{"compound": "BaRhAl9", "space_group": "P63/mmc", "method": "r2SCAN", "volume-normalized absorption cross section of a small nanosphere in water (400–700 nm) [μm²/μm³]": 10, "volume-normalized absorption cross section of a small nanosphere in water (700–1350 nm) [μm²/μm³]": 3.3}
{"compound": "CoTa4S8", "space_group": "P63/mmc", "method": "HSE06", "calculated E_g [eV]": 0.0}
{"compound": "rhombohedral KNpTeSe", "space_group": "#160", "system": "Mössbauer hyperfine parameters of 237Np", "method": "r²SCAN+rVV10", "chemical isomer shift of neptunium with respect to NpAl2 [mm/s]": 24}
{"compound": "tetragonal La2MgSnC", "space_group": "#123", "method": "HSE06", "calculated E_g^SOC [eV]": 0.00}
{"compound": "monoclinic C13H17NO3", "space_group": "#9", "method": "r²SCAN + SOC", "VB spin splitting [meV]": 0.00, "CB spin splitting [meV]": 0.00}
{"compound": "orthorhombic ordered Rb0.75Na0.25Pb", "space_group": "#63", "method": "r²SCAN shifted to the HSE06 gap", "index of refraction along a at a wavelength of 589 nm": 2.84, "RI at 589 nm (along b)": 4.45, "RI at 589 nm (along c)": 3.93}
{"compound": "monoclinic Zr(PO4)F", "space_group": "#15", "method": "r2SCAN", "energy separation between the two highest valence bands [eV]": 0.00}
{"compound": "orthorhombic MgZn2Ga3", "space_group": "#65", "method": "r2SCAN", "remark": "metallic, and in good metals electrons carry most of the heat", "Pugh's ratio B/G": 3.89, "P-wave velocity V_P [km/s]": 3.84, "transverse speed of sound [km/s]": 1.68, "Debye velocity [km/s]": 1.90, "Debye temperature θ_D [K]": 222, "minimum lattice contribution to the thermal conductivity [W/m·K]": 0.62}
{"compound": "YbSb2S4", "space_group": "Pnma", "system": "121Sb Mössbauer spectrum", "method": "r2SCAN", "average Mössbauer isomer shift (IS) referenced to InSb [mm/s]": -5.43}
{"compound": "orthorhombic W3Rh3Pt2", "space_group": "#47", "method": "r2SCAN", "interband imaginary permittivity ε″ at 0.5 eV": 101, "interband imaginary permittivity ε″ at 0.75 eV": 93, "interband imaginary permittivity ε″ at 1 eV": 85, "interband imaginary permittivity ε″ at 1.25 eV": 59, "interband imaginary permittivity ε″ at 1.5 eV": 48, "interband imaginary permittivity ε″ at 2 eV": 40}
{"compound": "monoclinic Sr3Ca2Ga2", "space_group": "#12", "method": "r2SCAN", "magnetic moment on the gallium atom [μB]": 0.08}
{"compound": "monoclinic Ca2Au2InGa3", "space_group": "#8", "method": "r2SCAN", "volume-normalized absorption cross section of a small nanosphere in water (400–700 nm) [μm²/μm³]": 13, "volume-normalized absorption cross section of a small nanosphere in water (700–1350 nm) [μm²/μm³]": 5.9}
{"compound": "tetragonal CePtAl5", "space_group": "#123", "method": "r2SCAN", "average QTAIM atomic volume of Ce [Å³]": 20.6, "average QTAIM atomic volume of Pt [Å³]": 39.9, "average QTAIM atomic volume of Al [Å³]": 14.1}
{"compound": "cubic La2NiRh", "space_group": "#225", "method": "r2SCAN", "enthalpy of formation [eV/atom]": -0.4}
{"compound": "orthorhombic ZnAlCrO4", "space_group": "#74", "method": "r²SCAN+U", "density of states effective mass for electrons [m_0]": 1.6, "300 K effective density of conduction-band states N_C [cm^-3]": 5.1e+19, "energy separation to the next conduction band of the same spin [eV]": 0.00, "m_h* [m_0]": 3.1, "DOS effective mass m*_DOS (holes) [m_0]": 6.1, "VB effective density of states at 300 K [cm^-3]": 3.8e+20}
{"compound": "Sr2TiPd3As4", "space_group": "P-4m2", "method": "r2SCAN", "Sr 4d PDOS at E_F (states/eV/Sr atom)": 0.17, "Ti 3d PDOS at E_F (states/eV/Ti atom)": 1.70, "Pd 4d PDOS at E_F (states/eV/Pd atom)": 0.16, "As 4s PDOS at E_F (states/eV/As atom)": 0.024, "As 4p PDOS at E_F (states/eV/As atom)": 0.18}
{"compound": "rhombohedral Rb4PoS", "space_group": "#166", "method": "r²SCAN shifted to the HSE06 gap + SOC", "ordinary refractive index at 589 nm": 2.11, "RI at 589 nm (along c)": 2.21}
{"compound": "T′-Nd2CuO4", "method": "r²SCAN+U", "remark": "4f levels left out", "calculated E_g [eV]": 0.8}
{"compound": "monoclinic Sr7CaMn5Ti3O24", "space_group": "#8", "method": "r²SCAN+U", "energy separation between the spin-up and spin-down valence band maxima [eV]": 0.06, "CBM offset between the two spin channels [eV]": 0.00}
{"compound": "elpasolite Cs2NaCeCl6", "method": "r²SCAN+U", "highest nuclear quadrupole resonance frequency of chlorine [MHz]": 2.03}
{"compound": "rhombohedral ordered Hg0.5Zn0.5Se", "space_group": "#160", "method": "r²SCAN+rVV10", "convex hull distance ΔE_hull [meV/atom]": 43, "cohesive energy [eV/atom]": 2.46, "density [g/cm3]": 6.89, "formation enthalpy with spin-orbit coupling [eV/atom]": -0.506}
{"compound": "tetragonal Y2Sc2Si2C", "space_group": "#139", "method": "r2SCAN", "interband imaginary permittivity ε″ at 0.5 eV": 20, "interband imaginary permittivity ε″ at 0.75 eV": 19, "interband imaginary permittivity ε″ at 1 eV": 17, "interband imaginary permittivity ε″ at 1.25 eV": 20, "interband imaginary permittivity ε″ at 1.5 eV": 18, "interband imaginary permittivity ε″ at 2 eV": 20}
{"compound": "CrSnGeO6", "space_group": "P42nm", "method": "r²SCAN+U", "magnitude of the Cr spin magnetic moment with spin-orbit coupling [μB]": 1.77, "net spin moment with SOC [μB per formula unit]": 2.00}
{"compound": "rhombohedral Zn2SiO4", "space_group": "#148", "experimental value": "density 4.17 g/cm³ (willemite, X-ray density from cell)", "method": "r2SCAN", "shear modulus G [GPa]": 35.8, "Young modulus [GPa]": 98.7, "Poisson ratio": 0.38, "density [g/cm3]": 4.26, "bulk modulus −V(∂P/∂V) [GPa]": 137, "A^U": 0.63}
{"compound": "monoclinic Dy2O2(SO4)", "space_group": "#15", "method": "r2SCAN", "density of states effective mass for electrons [m_0]": 1.2, "300 K effective density of conduction-band states N_C [cm^-3]": 3.4e+19, "ΔE to next CB [eV]": 0.39, "m_h* [m_0]": 2.4, "DOS effective mass m*_DOS (holes) [m_0]": 12, "VB effective density of states at 300 K [cm^-3]": 1.1e+21}
{"compound": "orthorhombic SrPd6Ag6", "space_group": "#71", "method": "r2SCAN", "hyperbolic spectral bandwidth Δ(ħω) [eV]": 0.00, "mean interband ε″ (800–2500 nm)": 35}
{"compound": "tetragonal YbCu4Al8", "space_group": "#139", "method": "r2SCAN", "lightness in the CIE L*a*b* color space": 84, "color coordinate a*": 1, "b* (CIELAB color)": -3, "CIELAB chroma C*": 4}
{"compound": "triclinic C8H8ClN3O5Ru", "space_group": "#2", "method": "r²SCAN + SOC", "VB spin splitting [meV]": 0.00, "VB spin-splitting coefficient α [eV Å]": 0.00, "CB spin splitting [meV]": 0.00, "spin-splitting coefficient α for conduction electrons [eV Å]": 0.00}
{"compound": "tetragonal Hf2InSb3", "space_group": "#115", "method": "r2SCAN", "unscreened free-electron (Drude) plasma energy [eV]": 3.83, "minimum principal-axis bare plasma energy ħω_p,min [eV]": 2.22, "lowest plasmon frequency [eV]": 15.00, "fraction of incident sunlight absorbed by an opaque specimen [%]": 50, "T_lum (film thickness 10 nm) [%]": 28, "hyperbolic spectral bandwidth Δ(ħω) [eV]": 0.00}
{"compound": "monoclinic Y6PTe3Se2", "space_group": "#12", "method": "r²SCAN+rVV10", "maximum ρλ over the transport axes [×10⁻¹⁶ Ω m²]": 59.6}
{"compound": "LiMgRhO4", "space_group": "Imma", "method": "r2SCAN", "electric field gradient V_zz at Li [×10²¹ V/m²]": -0.02, "η_Q(Li)": 0.18, "Li NQCC (absolute value) [MHz]": 0.020, "highest nuclear quadrupole resonance frequency of lithium [MHz]": 0.010, "electric field gradient V_zz at Mg [×10²¹ V/m²]": -0.56, "η_Q(Mg)": 0.27}
{"compound": "Cr(Se2O5)(HSeO3)", "space_group": "P21/c", "method": "r²SCAN+U", "magnetic moment [μ_B/atom]": 0.0}